rock-salt VC (Fm-3m) was studied in DFT (LDA), where its density of states within about 0.2 eV of the Fermi level equals 0.571 states/eV per atom and its mean Fermi velocity equals 4.614 10⁵ m/s.
CuZrSiAs (P4/nmm) was studied in DFT (r2SCAN), where its density of states within about 0.2 eV of the Fermi level equals 0.169 states/eV per atom.